Zr₂Ga₆H in I4/mmm | r²SCAN | volumetric mass density 7.08 g/cm³ | cohesive energy Ec 3.70 eV per atom | DOS(EF) 0.279 per eV per atom
Cs₃Cu₃Nb₂Te₈ in C2/c, hydrogen interstitial defect (Hᵢ) | the study of a defect (r2SCAN+rVV10, against HSE06's band edges) | E_form (mid-gap Fermi level, growth conditions favoring the defect) 1.87 eV | H⁺ interstitial formation energy at the valence band edge 1.11 eV
LaCuC in C2/m, (11-2) surface | r²SCAN | work function φ 2.8 eV
LiEuPt₂P₂ in P3̄m1 | r²SCAN | total magnetic moment per atom 0.0 μB/atom
Ga in the Ag matrix at −1.2 GPa and a temperature of 415 °C | PBEsol energies in the five-frequency model (remark: positive pressure is hydrostatic tension) | Q (impurity diffusion) 1.68 eV
TiSiS in P4/nmm, face: (0 0 1) | r2SCAN, with faces that a learned potential relaxed and DFT didn't | formation energy of a 5 nm nanoparticle from MLIP-relaxed slabs (no DFT relaxation) -0.922 eV per atom
neutral OV in zinc-blende SiC at a lattice strain of (−1.2, −1.2, 0)% | VASP (PBE, k-mesh) | zero-phonon line energy 1.183 eV | total Huang–Rhys factor S 1.53 | radiative decay time 52.7 ns
SrTiF₆ in R3̄m | r²SCAN | volumetric mass density 4.01 g/cm³ | energy above the lowest-energy combination of other phases -72 meV/atom | cohesive energy Ec 5.40 eV per atom
ThRu₃Si₂ in P6/mmm | r2SCAN+rVV10 | volumetric mass density 10.08 g/cm³ | energy above the lowest-energy combination of other phases 58 meV/atom | cohesive energy Ec 6.78 eV per atom | DOS(EF) 0.52 per eV per atom
(001)-oriented matlockite-type PbBrF surface | r2SCAN+rVV10 | surface energy 0.2 J/m²
Cd₃GeSe₅ in C222₁ | PET-MAD | (∂P/∂T)_V at 300 K (MLIP) 0.78 MPa/K
Ba₂AgGe in Amm2 | r²SCAN (remark: the magnetic order is undecided) | maximum magnetic moment on an individual atom 0.07 μB | magnetization 0.05 T | magnitude of the spin polarisation P at the Fermi energy 11 % | energy gain of the FM state over the most stable alternative spin configuration 2 meV per magnetic atom